Compound  Symmetry  Method  Result  lab value
tetragonal Na3PS4  P-421c  r2SCAN+rVV10  density ρ 2.28 g/cm^3; formation energy ΔEcp relative to the most competing phases -51 meV atom⁻¹; crystal binding energy relative to isolated atoms 3.47 eV per atom  Na3PS4 (cubic, I-43m): density = 2.2 g/cm³ (approximate value)
Al2CuMg  Cmcm, no. 63  r2SCAN, for the best-conducting or the mean polarisation  lowest plasmon resonance energy (max-conductivity or avg. polarization) 14.84 eV  -
MgZn12  P6/mmm  DFT-r2SCAN  density ρ 6.85 g/cm^3; formation energy ΔEcp relative to the most competing phases 56 meV atom⁻¹; crystal binding energy relative to isolated atoms 1.48 eV per atom; electronic density of states at the Fermi level N(EF) 0.26 per eV per atom  -
Cu2CaGe2  I4/mmm, no. 139  DFT-r2SCAN  hyperbolic bandwidth 0.00 eV; L* colour parameter 67; b* (yellowness/blueness) -5; lowest of the three principal plasma energies 5.47 eV; localized surface plasmon resonance quality factor −ε1/ε2 at 800 nm 0.82; reflectance at 800 nm 61 %  -
Cd2Cl3  C2/m, no. 12  r2SCAN, of the electrons alone  optical anisotropy Δn 0.171; refractive index (RI) 1.914  -
NaN3  Pmmn  an optimally tuned hybrid  calculated energy band gap 7.96 eV  -
Al4Mo2Gd  I4/mmm, no. 139  a learned potential, quasi-harmonic to first order, on a structure that the potential relaxed and DFT didn't  MLIP-predicted CLTE at T = 300 K, averaged over the three axes 8.1 ppm/°C; mean linear thermal expansion coefficient from 300 to 1000 K predicted by a machine-learning potential 8.8 ppm/°C; thermodynamic Grüneisen parameter at 300 K computed with a machine-learned interatomic potential 1.52; constant-volume temperature derivative of pressure at 300 K from a machine-learned force field 3.28 MPa/K; αa(300 K) from a machine-learned interatomic potential 8.0 ppm/°C; αb (300 K, MLIP) 8.0 ppm/°C  -
TiPN3  C2/m, no. 12  DFT-r2SCAN  atomic volume 9.8 Å³ per atom  -